First-principles data

ordered GaP0.5As0.5 [P3m1, trigonal] was studied in PET-OMAD-S (machine-learned potential), where its energy of formation equals -0.34 eV/atom. Within LDA, ZnSnSi2O7 [C2] (remark: doubtful: it includes the strain energy of another functional's geometry) is found to have an energy of formation of -2.58 eV/atom. SnSi3O8 [R3m] was studied in SevenNet-0 (machine-learned potential), where its energy of formation equals -2.38 eV/atom. Within PET-OMat-S (machine-learned potential), LuCo2SnGe [I4mm] is found to have an energy of formation of -0.37 eV/atom. the Lu-Y-Os-Cu compound LuYOsCu [F-43m, cubic] was studied in r2SCAN, where its energy of formation equals -0.30 eV/atom. the potassium scandium lead oxide KScPb2O6 [Amm2, orthorhombic] was studied in r2SCAN, where its energy of formation equals -1.63 eV/atom. Within PBEsol, ordered Hf0.25Zr0.25Ti0.5Se2 [Pmm2, orthorhombic] is found to have an energy of formation of -1.04 eV/atom. Experiment gives Cs2SiF6 (Fm-3m) a formation enthalpy of -2801 kJ/mol, or -3.226 eV/atom (298 K). Within PBEsol, Cs2SiF6 [Fm-3m, cubic] is found to have an energy of formation of -3.22 eV/atom. Measurements on AlN (P63mc) find a formation enthalpy of -76.47 kcal/mol, or -1.658 eV/atom (single crystal, 298.15 K, direct nitridation calorimetry). the aluminum nitride AlN was studied in revPBE+D3(BJ) (remark: doubtful: it includes the strain energy of another functional's geometry), where its energy of formation equals -1.52 eV/atom. chalcopyrite ZnSnSb2 was studied in PET-OMat-S (machine-learned potential), where its energy of formation equals -0.05 eV/atom. Within PET-OMat-S (machine-learned potential), InAl4As3Sb2 [R3m] is found to have an energy of formation of -0.27 eV/atom. Pb5S3Te2 [I4/mmm] was studied in LDA, where its energy of formation equals -0.46 eV/atom. ScGa2AlO6 [R3] was studied in PBE, where its energy of formation equals -2.48 eV/atom. Within PET-OMat-S (machine-learned potential), the indium aluminum phosphide In5AlP6 [Immm, orthorhombic] is found to have an energy of formation of 0.20 eV/atom. Within PBE, SnGeO2 [Cmc21] (remark: doubtful: it includes the strain energy of another functional's geometry) is found to have an energy of formation of -1.07 eV/atom. Ta3MoVC5 [R3m] was studied in PBEsol (remark: doubtful: it includes the strain energy of another functional's geometry), where its energy of formation equals -0.48 eV/atom. TaSi3C2Ge2 [P3m1, trigonal] was studied in PBE, where its energy of formation equals 0.18 eV/atom. Within RPBE, B2 NbRu is found to have an energy of formation of -0.18 eV/atom. ordered Sn0.5Ge0.25Si0.25O2 [R3m, rhombohedral] was studied in MACE-MPA-0+D3(BJ) (machine-learned potential), where its energy of formation equals -1.79 eV/atom. Within r2SCAN, LaGa6 [Pm-3m] is found to have an energy of formation of 0.19 eV/atom. Within revPBE, ordered Ta0.5Nb0.5C [P-6m2, hexagonal] is found to have an energy of formation of -0.51 eV/atom. ordered Nb0.5Ta0.5Si [P4/mmm, tetragonal] was studied in r2SCAN, where its energy of formation equals -0.14 eV/atom. Ni2AsI [R3m] was studied in PBE (remark: doubtful: it includes the strain energy of another functional's geometry), where its energy of formation equals 0.13 eV/atom. the lead iron tantalum oxide Pb2FeTaO6 [P4/mmm, tetragonal] was studied in PBE (remark: not the ground state; doubtful: it includes the strain energy of another functional's geometry), where its energy of formation equals -1.79 eV/atom. the bismuth titanium aluminum oxide Bi2TiAlO6 [R3, rhombohedral] was studied in r2SCAN, where its energy of formation equals -2.24 eV/atom. Within AM05, PbMg3S2Se2 [Cmmm, orthorhombic] is found to have an energy of formation of -1.10 eV/atom. Within rSCAN, the strontium aluminum hafnium oxide SrAl2HfO6 [R32, rhombohedral] (remark: doubtful: it includes the strain energy of another functional's geometry) is found to have an energy of formation of -3.36 eV/atom. ordered InAs0.5Sb0.5 [P3m1, trigonal] was studied in PBEsol, where its energy of formation equals -0.10 eV/atom. ZrReS2Te2 [P-6m2] was studied in PBE+D3(BJ), where its energy of formation equals -0.45 eV/atom. Within PBE+U, CdMnTiO4 [Imma] is found to have an energy of formation of -2.47 eV/atom. the Mn-Co-Ni compound MnCoNi6 [Pmm2, orthorhombic] was studied in PBE (remark: doubtful: it includes the strain energy of another functional's geometry), where its energy of formation equals -0.02 eV/atom. Within vdW-DF-cx, the cesium tantalum oxide Cs3TaO8 [I-42m, tetragonal] is found to have an energy of formation of -1.73 eV/atom.